First-principles data

| compound | system | method | remark | result |
|---|---|---|---|---|
| α-cristobalite SiO2(101) with 4.9 NH2 per nm² | etch step (*O)2SiF2 + HF(g) + H2O(g) → (*O)SiF3 + *OH + H2O(g) (HF breaking the Si-O back bond, with H2O as the proton's relay; once the site has reacted with 1 HF), 1.63 nm² cell | transition-state theory on HSE06-D3(BJ)//r2SCAN+rVV10 | r2SCAN+rVV10 missed its lab check on barriers; the surface is metastable, as it has a lower form | base-10 logarithm of the first-order rate constant in s⁻¹ for reaction of the adsorbed reactant at 25 °C -11.0; base-10 logarithm of the first-order rate constant in s⁻¹ for reaction of the adsorbed reactant at 250 °C -1.7; base-10 logarithm of the first-order rate constant in s⁻¹ for reaction of the adsorbed reactant at 600 °C 3.3 |
| Ge(111) with a monolayer of H (one on each outermost Ge atom) | etch step (*Ge)GeH3 + HF(g) + H2O(g) → *GeH + GeH3F(g) + H2O(g) (HF breaking the last Ge-Ge back bond, with H2O as the proton's relay), 1.25 nm² supercell | transition-state theory on rev-vdW-DF2//r2SCAN+rVV10 | r2SCAN+rVV10 missed its lab check on barriers | base-10 logarithm of the first-order rate constant in s⁻¹ for reaction of the adsorbed reactant at 25 °C -13.1; base-10 logarithm of the first-order rate constant in s⁻¹ for reaction of the adsorbed reactant at 250 °C -3.2; base-10 logarithm of the first-order rate constant in s⁻¹ for reaction of the adsorbed reactant at 600 °C 1.9 |
| H-passivated Si(111) with a single H on every outermost Si atom | reaction Si-H* + Zr(NMe2)4 → Si-Zr(NMe2)3* + HNMe2 (ligand exchange on a hydrogen-ended surface), 1.15 nm² surface cell | transition-state theory on rev-vdW-DF2//r2SCAN+rVV10 | not checked against measurements; a lower path may exist | log10 of the first-order rate constant in s⁻¹ for barrier crossing from the adsorbed state at 100 °C 6.4; log10 of the first-order rate constant in s⁻¹ for barrier crossing from the adsorbed state at 200 °C 7.8; log10 of the first-order rate constant in s⁻¹ for barrier crossing from the adsorbed state at 300 °C 8.7; log10 of the first-order rate constant in s⁻¹ for barrier crossing from the adsorbed state at 400 °C 9.3 |